Relaxed structures from a DFT study of these cases:
- Ge on Ni's site in NiSi2 (Fm-3m)
- Ge on Si's site in NiSi2 (Fm-3m)
- an added Ge atom in NiSi2 (Fm-3m)
- Ge on Si's site near Si on Ni's site in NiSi2 (Fm-3m)

They can include metastable forms and reference structures, such as a clean host or a free molecule. Learned potentials proposed many of the starting structures, and made any amorphous part.

A periodic cell (GeNi64Si128), relaxed in r2SCAN:
193
Lattice="0 10.7726 10.7726 10.7726 0 10.7726 10.7726 10.7726 0" pbc="T T T"
Ni 8.054 8.078 0.034
Ni 10.774 10.798 0.034
Si 4.046 4.034 1.335
Si 1.356 1.35 1.356
Si 6.729 6.724 1.356
Si 9.432 9.42 1.39
Ni 2.701 0.007 2.706
Ni 0.002 2.676 2.679
Ni 2.707 5.373 2.677
Ni 8.072 5.379 2.706
Ni 5.403 8.077 2.679
Ni 10.779 8.073 2.741
Ni 8.078 10.774 2.704
Si 4.041 1.352 4.028
Si 1.361 4.009 4.005
Si 4.044 4.035 4.031
Si 6.728 4.039 4.028
Si 4.071 6.719 4.005
Si 6.733 6.732 4.037
Si 6.737 9.422 4.035
Si 9.43 12.116 4.035
Si 12.12 12.12 4.037
Si 9.423 6.723 4.056
Si 9.425 9.427 4.055
Si 12.129 9.429 4.056
Ni 5.371 0.013 5.37
Ni 2.705 2.682 5.372
Ni 8.067 2.708 5.37
Ni 5.398 5.375 5.372
Ni 8.072 8.077 5.392
Ni 10.776 10.78 5.392
Ge 1.462 6.617 6.625
Si 6.695 1.384 6.7
Si 4.063 4.017 6.712
Si 6.73 4.039 6.728
Si 9.419 4.039 6.73
Si 4.092 6.729 6.714
Si 6.734 6.725 6.731
Si 9.426 6.728 6.734
Si 12.124 6.728 6.734
Si 4.08 9.431 6.708
Si 6.736 9.431 6.73
Si 9.426 9.426 6.734
Si 12.124 9.426 6.734
Si 14.813 9.433 6.73
Si 6.736 12.117 6.728
Si 9.421 12.116 6.73
Si 12.127 12.118 6.731
Si 14.813 12.122 6.728
Si 9.422 14.772 6.708
Si 12.123 14.76 6.714
Ni 7.999 0.08 8.04
Ni 5.384 2.695 8.076
Ni 8.075 5.381 8.08
Ni 5.393 8.082 8.081
Ni 10.774 8.078 8.076
Ni 8.077 10.775 8.08
Ni 13.472 10.777 8.08
Ni 5.39 13.463 8.073
Ni 10.77 13.459 8.081
Ni 13.548 16.077 8.095
Si 9.421 1.371 9.422
Si 6.732 4.034 9.426
Si 9.427 4.042 9.427
Si 12.122 4.04 9.426
Si 4.073 6.728 9.434
Si 6.739 6.731 9.431
Si 9.428 6.731 9.428
Si 12.121 6.731 9.427
Si 14.812 6.73 9.426
Si 4.07 9.428 9.425
Si 6.741 9.426 9.429
Si 9.428 9.424 9.428
Si 12.121 9.424 9.428
Si 14.81 9.425 9.427
Si 17.481 9.431 9.422
Si 4.063 12.138 9.424
Si 6.731 12.121 9.424
Si 9.426 12.111 9.429
Si 12.121 12.113 9.431
Si 14.818 12.121 9.426
Si 17.479 12.145 9.429
Si 6.714 14.789 9.424
Si 9.424 14.783 9.425
Si 12.124 14.779 9.434
Si 14.844 14.781 9.443
Si 1.551 9.61 9.496
Si 9.242 17.301 9.496
Si 12.312 17.313 9.541
Ni 10.756 18.868 9.701
Ni 10.775 5.381 10.777
Ni 2.747 8.081 10.826
Ni 8.079 8.078 10.778
Ni 13.471 8.077 10.777
Ni 5.386 10.775 10.771
Ni 10.774 10.774 10.778
Ni 16.164 10.772 10.773
Ni 2.698 13.46 10.77
Ni 8.077 13.466 10.771
Ni 13.473 13.459 10.78
Ni 18.852 13.461 10.773
Ni 10.771 16.105 10.826
Ni 5.393 16.154 10.77
Ni 16.165 16.152 10.78
Si 9.428 4.031 12.118
Si 12.123 4.029 12.116
Si 6.73 6.731 12.12
Si 9.424 6.727 12.117
Si 12.124 6.728 12.116
Si 14.823 6.73 12.116
Si 4.057 9.437 12.14
Si 6.727 9.426 12.117
Si 9.423 9.429 12.116
Si 12.125 9.428 12.117
Si 14.821 9.425 12.118
Si 17.504 9.43 12.129
Si 4.04 12.117 12.12
Si 6.728 12.124 12.108
Si 9.426 12.125 12.117
Si 12.121 12.122 12.12
Si 14.821 12.118 12.114
Si 17.511 12.114 12.12
Si 20.195 12.121 12.129
Si 6.735 14.812 12.12
Si 9.416 14.795 12.14
Si 12.132 14.793 12.14
Si 14.817 14.808 12.123
Si 17.507 14.804 12.114
Si 14.832 17.493 12.14
Si 9.427 17.498 12.165
Si 12.13 17.495 12.168
Si 12.126 20.198 12.165
Ni 8.068 10.784 13.449
Ni 5.381 8.078 13.46
Ni 10.772 8.08 13.457
Ni 13.477 10.781 13.453
Ni 5.387 13.466 13.456
Ni 10.774 13.471 13.46
Ni 16.164 13.461 13.458
Ni 13.479 16.146 13.481
Ni 18.844 16.147 13.453
Si 9.416 6.727 14.785
Si 12.129 6.723 14.771
Si 6.699 9.446 14.774
Si 9.417 9.435 14.778
Si 12.126 9.436 14.785
Si 14.855 9.447 14.77
Si 6.727 12.125 14.801
Si 12.137 12.147 14.777
Si 14.821 12.12 14.803
Si 17.508 12.116 14.801
Si 9.406 12.153 14.774
Si 9.427 14.811 14.809
Si 12.122 14.806 14.811
Si 14.82 14.805 14.806
Si 17.505 14.804 14.803
Si 20.177 14.77 14.77
Si 12.13 17.495 14.831
Si 14.818 17.503 14.811
Si 17.477 17.488 14.777
Si 14.814 20.197 14.809
Ni 7.995 8.086 16.072
Ni 13.564 8.108 16.061
Ni 16.178 10.781 16.144
Ni 10.766 10.857 16.072
Ni 18.844 13.447 16.144
Ni 13.479 13.471 16.146
Ni 16.154 16.145 16.146
Ni 21.517 16.061 16.061
Ni 10.776 16.145 16.165
Ni 13.48 18.849 16.165
Si 9.243 9.609 17.332
Si 12.259 9.58 17.351
Si 20.045 17.366 17.351
Si 12.122 12.15 17.477
Si 14.845 12.142 17.478
Si 9.419 12.162 17.476
Si 12.129 14.808 17.503
Si 14.816 14.809 17.5
Si 17.483 14.78 17.478
Si 14.817 17.496 17.503
Si 17.475 17.503 17.477
Si 17.462 20.206 17.476
Si 10.696 8.156 18.39
Ni 13.53 10.832 18.817
Ni 10.774 13.462 18.848
Ni 18.792 16.095 18.817
Ni 16.163 18.851 18.848
Ni 13.472 16.152 18.851
Si 12.126 12.138 20.195
Si 14.819 14.806 20.196
Si 17.486 17.499 20.195
Si 19.992 20.406 20.252

A periodic cell (GeNi64Si128), relaxed in r2SCAN:
193
Lattice="0 10.7726 10.7726 10.7726 0 10.7726 10.7726 10.7726 0" pbc="T T T"
Ni 5.365 5.365 -0.001
Ge 1.468 1.468 1.418
Si 4.05 4.05 1.365
Si 6.688 6.688 1.35
Si 9.142 9.142 1.355
Ni 10.614 10.614 1.678
Ni 5.397 2.706 2.711
Ni 2.706 5.397 2.711
Ni 8.078 5.388 2.699
Ni 5.388 8.078 2.699
Ni 10.764 8.079 2.714
Ni 8.079 10.764 2.714
Si 6.738 4.05 4.046
Si 4.05 6.738 4.046
Si 6.741 6.741 4.046
Si 9.423 6.74 4.047
Si 6.74 9.423 4.047
Si 4.069 1.362 4.076
Si 4.048 4.048 4.053
Si 1.362 4.069 4.076
Si 9.443 9.443 4.091
Si 12.132 9.435 4.086
Si 9.435 12.132 4.086
Si 12.138 12.138 4.106
Ni 2.714 2.714 5.415
Ni 8.077 2.704 5.389
Ni 5.396 5.396 5.39
Ni 10.774 5.407 5.374
Ni 2.704 8.077 5.389
Ni 8.082 8.082 5.401
Ni 13.469 8.072 5.403
Ni 5.407 10.774 5.374
Ni 10.785 10.785 5.444
Ni 16.167 10.776 5.403
Ni 8.072 13.469 5.403
Ni 10.776 16.167 5.403
Si 6.714 1.366 6.719
Si 6.735 4.05 6.734
Si 4.053 4.053 6.737
Si 9.419 4.075 6.706
Si 1.366 6.714 6.719
Si 4.05 6.735 6.734
Si 6.74 6.74 6.729
Si 9.432 6.74 6.732
Si 12.119 6.734 6.734
Si 4.075 9.419 6.706
Si 6.74 9.432 6.732
Si 14.81 9.429 6.733
Si 6.734 12.119 6.734
Si 14.823 12.125 6.743
Si 9.429 14.81 6.733
Si 12.125 14.823 6.743
Si 9.429 9.429 6.75
Si 12.132 9.427 6.755
Si 9.427 12.132 6.755
Si 12.135 12.135 6.76
Ni 10.771 2.766 8.015
Ni 2.766 10.771 8.015
Ni 18.78 10.77 8.021
Ni 10.77 18.78 8.021
Ni 5.384 2.71 8.078
Ni 2.71 5.384 8.078
Ni 8.078 5.405 8.071
Ni 5.405 8.078 8.071
Ni 10.777 8.077 8.086
Ni 8.077 10.777 8.086
Ni 13.482 10.778 8.093
Ni 10.778 13.482 8.093
Si 9.291 1.486 9.299
Si 1.486 9.291 9.299
Si 6.713 4.075 9.408
Si 9.426 4.079 9.409
Si 12.121 4.068 9.416
Si 4.075 6.713 9.408
Si 6.738 6.738 9.427
Si 9.424 6.742 9.426
Si 12.125 6.735 9.425
Si 14.803 6.724 9.426
Si 4.079 9.426 9.409
Si 6.742 9.424 9.426
Si 9.428 9.428 9.432
Si 12.125 9.428 9.432
Si 14.811 9.418 9.428
Si 17.452 9.415 9.391
Si 4.068 12.121 9.416
Si 6.735 12.125 9.425
Si 9.428 12.125 9.432
Si 12.126 12.126 9.434
Si 14.818 12.131 9.432
Si 17.477 12.125 9.412
Si 6.724 14.803 9.426
Si 9.418 14.811 9.428
Si 12.131 14.818 9.432
Si 14.818 14.818 9.431
Si 9.415 17.452 9.391
Si 12.125 17.477 9.412
Ni 8.023 2.763 10.748
Ni 2.763 8.023 10.748
Ni 5.392 5.392 10.775
Ni 10.772 5.4 10.771
Ni 8.079 8.079 10.778
Ni 13.469 8.074 10.777
Ni 5.4 10.772 10.771
Ni 10.776 10.776 10.774
Ni 16.16 10.774 10.775
Ni 8.074 13.469 10.777
Ni 13.473 13.473 10.78
Ni 10.774 16.16 10.775
Si 9.423 4.085 12.126
Si 12.124 4.093 12.131
Si 6.734 6.734 12.124
Si 9.426 6.744 12.129
Si 12.122 6.739 12.131
Si 14.815 6.728 12.123
Si 4.085 9.423 12.126
Si 6.744 9.426 12.129
Si 9.43 9.43 12.128
Si 12.119 9.429 12.127
Si 14.802 9.426 12.126
Si 17.46 9.41 12.111
Si 4.093 12.124 12.131
Si 6.739 12.122 12.131
Si 9.429 12.119 12.127
Si 12.122 12.122 12.127
Si 14.812 12.121 12.127
Si 17.492 12.128 12.118
Si 6.728 14.815 12.123
Si 9.426 14.802 12.126
Si 12.121 14.812 12.127
Si 14.82 14.82 12.124
Si 17.489 14.839 12.128
Si 9.41 17.46 12.111
Si 12.128 17.492 12.118
Si 14.839 17.489 12.128
Si 20.031 12.334 12.198
Si 12.334 20.031 12.198
Ni 10.775 8.079 13.481
Ni 8.079 10.775 13.481
Ni 13.469 10.775 13.477
Ni 10.775 13.469 13.477
Ni 16.167 13.469 13.469
Ni 21.518 13.569 13.546
Ni 13.469 16.167 13.469
Ni 18.847 16.167 13.476
Ni 16.167 18.847 13.476
Ni 13.569 21.518 13.546
Si 9.428 6.732 14.823
Si 12.123 6.733 14.826
Si 6.732 9.428 14.823
Si 9.425 9.425 14.823
Si 12.125 9.426 14.822
Si 14.82 9.427 14.818
Si 6.733 12.123 14.826
Si 9.426 12.125 14.822
Si 12.123 12.123 14.819
Si 14.821 12.122 14.816
Si 17.515 12.121 14.816
Si 9.427 14.82 14.818
Si 12.122 14.821 14.816
Si 14.814 14.814 14.807
Si 17.508 14.812 14.819
Si 12.121 17.515 14.816
Si 14.812 17.508 14.819
Si 17.502 17.502 14.816
Si 20.182 14.851 14.856
Si 14.851 20.182 14.856
Ni 10.775 10.775 16.167
Ni 13.473 13.473 16.155
Ni 16.155 16.155 16.156
Ni 18.843 18.843 16.161
Si 9.419 9.419 17.493
Si 12.124 9.418 17.495
Si 9.418 12.124 17.495
Si 12.127 12.127 17.492
Si 14.841 12.128 17.476
Si 12.128 14.841 17.476
Si 14.814 14.814 17.504
Si 17.495 14.803 17.495
Si 14.803 17.495 17.495
Si 17.497 17.497 17.499
Si 20.18 17.479 17.49
Si 17.479 20.18 17.49
Ni 16.164 13.468 18.844
Ni 18.834 16.129 18.832
Ni 13.468 16.164 18.844
Ni 16.129 18.834 18.832
Si 12.248 12.248 20.067
Si 20.035 20.035 20.063
Si 14.83 14.83 20.172
Si 17.443 17.443 20.15
Si 10.745 10.745 21.118
Ni 13.535 13.535 21.513
Ni 18.736 18.736 21.468

A periodic cell (GeNi63Si128), relaxed in r2SCAN:
192
Lattice="0 10.7726 10.7726 10.7726 0 10.7726 10.7726 10.7726 0" pbc="T T T"
Ni 5.391 5.391 -0.001
Ni 8.045 8.045 -0.002
Ge 1.397 1.397 1.397
Si 4.054 4.054 1.352
Si 6.723 6.723 1.353
Si 9.359 9.359 1.411
Ni 5.394 2.7 2.7
Ni 2.7 5.394 2.7
Ni 8.075 5.383 2.697
Ni 10.768 8.042 2.727
Ni 5.383 8.075 2.697
Ni 8.042 10.768 2.727
Si 4.041 4.041 4.041
Si 6.733 4.042 4.042
Si 4.042 6.733 4.042
Si 6.732 6.732 4.041
Si 4.054 1.352 4.054
Si 1.352 4.054 4.054
Si 9.419 6.721 4.051
Si 6.721 9.419 4.051
Si 9.423 9.423 4.054
Si 12.121 9.419 4.056
Si 9.419 12.121 4.056
Si 12.122 12.122 4.076
Ni 5.391 -0.001 5.391
Ni 2.7 2.7 5.394
Ni 8.075 2.697 5.383
Ni -0.001 5.391 5.391
Ni 5.387 5.387 5.387
Ni 10.772 5.387 5.387
Ni 2.697 8.075 5.383
Ni 8.075 8.075 5.39
Ni 5.387 10.772 5.387
Ni 10.768 10.768 5.398
Si 6.723 1.353 6.723
Si 4.042 4.042 6.733
Si 6.732 4.041 6.732
Si 9.419 4.051 6.721
Si 1.353 6.723 6.723
Si 4.041 6.732 6.732
Si 6.732 6.732 6.732
Si 9.425 6.731 6.731
Si 12.119 6.73 6.73
Si 4.051 9.419 6.721
Si 6.731 9.425 6.731
Si 9.422 9.422 6.735
Si 12.121 9.422 6.733
Si 14.815 9.424 6.73
Si 6.73 12.119 6.73
Si 9.422 12.121 6.733
Si 12.121 12.121 6.734
Si 14.816 12.12 6.731
Si 9.424 14.815 6.73
Si 12.12 14.816 6.731
Ni 8.045 -0.002 8.045
Ni 10.768 2.727 8.042
Ni -0.002 8.045 8.045
Ni 2.727 10.768 8.042
Ni 5.383 2.697 8.075
Ni 2.697 5.383 8.075
Ni 8.075 5.39 8.075
Ni 5.39 8.075 8.075
Ni 10.772 8.075 8.075
Ni 8.075 10.772 8.075
Ni 13.47 10.772 8.075
Ni 10.772 13.47 8.075
Si 9.359 1.411 9.359
Si 6.721 4.051 9.419
Si 9.423 4.054 9.423
Si 12.121 4.056 9.419
Si 4.051 6.721 9.419
Si 6.731 6.731 9.425
Si 9.422 6.735 9.422
Si 12.121 6.733 9.422
Si 14.815 6.73 9.424
Si 1.411 9.359 9.359
Si 4.054 9.423 9.423
Si 6.735 9.422 9.422
Si 9.424 9.424 9.424
Si 12.12 9.424 9.424
Si 14.812 9.424 9.424
Si 17.491 9.423 9.423
Si 4.056 12.121 9.419
Si 6.733 12.121 9.422
Si 9.424 12.12 9.424
Si 12.12 12.12 9.425
Si 14.813 12.122 9.423
Si 17.491 12.121 9.421
Si 6.73 14.815 9.424
Si 9.424 14.812 9.424
Si 12.122 14.813 9.423
Si 14.815 14.815 9.424
Si 9.423 17.491 9.423
Si 12.121 17.491 9.421
Ni 8.042 2.727 10.768
Ni 5.387 5.387 10.772
Ni 10.768 5.398 10.768
Ni 2.727 8.042 10.768
Ni 8.075 8.075 10.772
Ni 13.47 8.075 10.772
Ni 5.398 10.768 10.768
Ni 10.772 10.772 10.772
Ni 16.153 10.773 10.773
Ni 8.075 13.47 10.772
Ni 13.469 13.469 10.772
Ni 10.773 16.153 10.773
Si 9.419 4.056 12.121
Si 12.122 4.076 12.122
Si 6.73 6.73 12.119
Si 9.422 6.733 12.121
Si 12.121 6.734 12.121
Si 14.816 6.731 12.12
Si 4.056 9.419 12.121
Si 6.733 9.422 12.121
Si 9.424 9.424 12.12
Si 12.12 9.425 12.12
Si 14.813 9.423 12.122
Si 17.491 9.421 12.121
Si 4.076 12.122 12.122
Si 6.734 12.121 12.121
Si 9.425 12.12 12.12
Si 12.12 12.12 12.12
Si 14.812 12.122 12.122
Si 17.491 12.122 12.122
Si 6.731 14.816 12.12
Si 9.423 14.813 12.122
Si 12.122 14.812 12.122
Si 14.815 14.815 12.12
Si 17.495 14.824 12.124
Si 9.421 17.491 12.121
Si 12.122 17.491 12.122
Si 14.824 17.495 12.124
Si 20.114 12.183 12.183
Si 12.183 20.114 12.183
Ni 10.772 8.075 13.47
Ni 8.075 10.772 13.47
Ni 13.469 10.772 13.469
Ni 10.772 13.469 13.469
Ni 16.157 13.469 13.469
Ni 21.513 13.526 13.526
Ni 13.469 16.157 13.469
Ni 18.844 16.165 13.469
Ni 16.165 18.844 13.469
Ni 13.526 21.513 13.526
Si 9.424 6.73 14.815
Si 12.12 6.731 14.816
Si 6.73 9.424 14.815
Si 9.424 9.424 14.812
Si 12.122 9.423 14.813
Si 14.815 9.424 14.815
Si 6.731 12.12 14.816
Si 9.423 12.122 14.813
Si 12.122 12.122 14.812
Si 14.815 12.12 14.815
Si 17.495 12.124 14.824
Si 9.424 14.815 14.815
Si 12.12 14.815 14.815
Si 14.813 14.813 14.813
Si 17.504 14.813 14.813
Si 20.182 14.834 14.834
Si 12.124 17.495 14.824
Si 14.813 17.504 14.813
Si 17.504 17.504 14.814
Si 14.834 20.182 14.834
Ni 10.773 10.773 16.153
Ni 13.469 13.469 16.157
Ni 18.844 13.469 16.165
Ni 16.159 16.159 16.159
Ni 13.469 18.844 16.165
Ni 18.848 18.848 16.155
Si 9.423 9.423 17.491
Si 12.121 9.421 17.491
Si 9.421 12.121 17.491
Si 12.122 12.122 17.491
Si 14.824 12.124 17.495
Si 12.124 14.824 17.495
Si 14.813 14.813 17.504
Si 17.504 14.814 17.504
Si 14.814 17.504 17.504
Si 17.504 17.504 17.504
Si 20.191 17.496 17.496
Si 17.496 20.191 17.496
Ni 16.165 13.469 18.844
Ni 13.469 16.165 18.844
Ni 18.848 16.155 18.848
Ni 16.155 18.848 18.848
Si 12.183 12.183 20.114
Si 20.124 20.124 20.124
Si 14.834 14.834 20.182
Si 17.496 17.496 20.191
Ni 13.526 13.526 21.513
Si 21.518 21.518 21.518
